Computed values

Formula & Space group & System & Theory & Remark & Result \\
\hline
WRu₂Si & - & thin (110)-oriented layer, around 8 Å in thickness, indices relative to the ordered structure's axes & DFT-PBEsol & - & DOS near EF (about ±0.2 eV) 0.772 states/eV per atom \\
Rh₂Ge & Pnma & (100)-oriented surface, film 8.1 angstroms in thickness & DFT-PBEsol & - & DOS near EF (about ±0.2 eV) 0.822 states/eV per atom \\
BaScAu & P4/nmm & (101)-oriented surface, film 12.1 angstroms in thickness & DFT-HSE06 & - & DOS near EF (about ±0.2 eV) 1.032 states/eV per atom \\
Hf₂TiRh₃ & P4/mmm & - & DFT-r2SCAN & - & DOS near EF (about ±0.2 eV) 0.911 states/eV per atom \\
CoNiZnGe & F4̄3m & (110)-oriented surface, film 6.0 angstroms in thickness & DFT-r2SCAN & doubtful & DOS near EF (about ±0.2 eV) 0.522 states/eV per atom; degree of spin polarisation around EF -16.62 % \\
Y5SbBi4 & I4/m & (110) surface, 13.9 Å film & WC & - & DOS near EF (about ±0.2 eV) 0.140 states/eV per atom \\
Nb₂VMo & Fm3̄m & (110)-oriented surface, film 8.9 angstroms in thickness & GAM & - & DOS near EF (about ±0.2 eV) 1.194 states/eV per atom \\
Ti₄Fe & I4/m & (100)-oriented surface, film 3.5 angstroms in thickness & vdW-DF-cx & - & DOS near EF (about ±0.2 eV) 1.247 states/eV per atom \\
Ir₃Si₂ & P3̄m1 & (112̄0)-oriented surface, film 6.0 angstroms in thickness & DFT-HSE06 & - & DOS near EF (about ±0.2 eV) 0.385 states/eV per atom \\
Ti₇Ni₆ & R3̄m & (101̄1)-oriented surface, film 12.3 angstroms in thickness & DFT-PBEsol & - & DOS near EF (about ±0.2 eV) 1.376 states/eV per atom \\
VNi₂Ga & I4/mmm & (100)-oriented surface, film 5.9 angstroms in thickness & MGGAC & - & DOS near EF (about ±0.2 eV) 0.898 states/eV per atom \\
CoCuInBi & Pmc2₁ & (110)-oriented surface, film 6.4 angstroms in thickness & WC & - & DOS near EF (about ±0.2 eV) 0.826 states/eV per atom; degree of spin polarisation around EF -48.36 %; maximum spin magnetic moment on a single atom 1.147 μB \\
V₄InC₂Sb & P6̄m2 & (112̄0)-oriented surface, film 6.1 angstroms in thickness & r2SCAN+SOC & - & DOS near EF (about ±0.2 eV) 0.788 states/eV per atom \\
SrNi₂Ge₂ & I4/mmm & (101)-oriented surface, film 7.6 angstroms in thickness & HISS & - & DOS near EF (about ±0.2 eV) 0.416 states/eV per atom \\
SrZnIn2Sn & I4mm & (100) surface, 4.7 Å film & r2SCAN+D3(BJ) & doubtful & DOS near EF (about ±0.2 eV) 0.569 states/eV per atom \\
Mg3RhGa2 & Immm & - & DFT-r2SCAN & - & DOS near EF (about ±0.2 eV) 0.433 states/eV per atom \\
Y₃Ge₂Si₂ & C2/m & (001)-oriented surface, film 6.7 angstroms in thickness & r2SCAN+SOC & - & DOS near EF (about ±0.2 eV) 0.559 states/eV per atom \\
Ti2Ni & I4/mmm & (001) surface, 14.4 Å film & DFT (LDA) & - & DOS near EF (about ±0.2 eV) 1.692 states/eV per atom; maximum spin magnetic moment on a single atom 0.000 μB \\
Ta₇Cr₆ & R3̄m & (101̄1)-oriented surface, film 8.4 angstroms in thickness & r2SCAN+rVV10 & - & DOS near EF (about ±0.2 eV) 1.030 states/eV per atom \\
Sc₄Pt₃Ga & R3̄m & (112̄0)-oriented surface, film 4.6 angstroms in thickness & DFT-PBEsol & - & DOS near EF (about ±0.2 eV) 0.785 states/eV per atom \\
MnP-type RhSb & - & - & vdW-DF3-opt1 & - & DOS near EF (about ±0.2 eV) 0.430 states/eV per atom \\
D03 Ta₃W & Fm3̄m & (110)-oriented surface, film 9.2 angstroms in thickness & optB88-vdW & - & DOS near EF (about ±0.2 eV) 1.017 states/eV per atom \\
Pt₃Ni₄ & R3m & - & WC & - & DOS near EF (about ±0.2 eV) 1.613 states/eV per atom; degree of spin polarisation around EF -68.50 %; maximum spin magnetic moment on a single atom 0.797 μB \\
Pt₆Pd₅Ga & Immm & (001)-oriented surface, film 5.8 angstroms in thickness & DFT-PBEsol & - & DOS near EF (about ±0.2 eV) 1.357 states/eV per atom \\